Simulation summary

| compound | symmetry | theory | result | experiment |
|---|---|---|---|---|
| ZrSn<sub>2</sub>S<sub>6</sub> | P-31m, trigonal | r2SCAN+rVV10 | density 4.113 g/cm³; mean distance to the nearest neighbour 2.572 Å; lattice constant a 6.372 Å; lattice constant c 5.982 Å; mean distance from the Zr site to its 6 nearest neighbours 2.595 Å | - |
| Ba2GeO4 | I4/mmm | r2SCAN meta-GGA | density 6.567 g/cm³; mean distance to the nearest neighbour 2.156 Å; lattice constant a 3.993 Å; mean distance from the Ba site to its 9 nearest neighbours 2.781 Å | Ba2GeO4 (orthorhombic, Pnma): density = 5.71 g/cm³ |